Crystal	Symmetry	Theory	Result
InAl2N2Sb	#119	PET-OMAD-S (machine-learned potential)	Voigt–Reuss–Hill shear modulus 30.74 GPa; Young's modulus E in the Hill approximation 83.99 GPa; C11 133.3 GPa; C12 81.39 GPa; C13 93.36 GPa; C33 140.6 GPa
BaMg2Sb2	P-3m1	GGA-PBEsol	lowest ω_opt(Γ) (< 0 if imaginary) 69.93 cm-1; lattice thermal conductivity (κxx + κyy + κzz)/3 at 300 K 6.176 W/m·K; basal-plane (⊥ c) lattice thermal conductivity at T = 300 K 6.351 W/m·K; phonon thermal conductivity along the c-axis at 300 K 5.826 W/m·K; average lattice thermal conductivity of the isotopically pure crystal at 300 K 6.292 W/m·K